crystal; symmetry; functional; remark; mixing enthalpy with respect to P-6m2 ScHf4AlN2 and P-6m2 ScZr4AlN2 [meV per atom]
ScHfZr3AlN2; P3m1; GGA-PBE; doubtful: it includes the strain energy of another functional's geometry; -2.333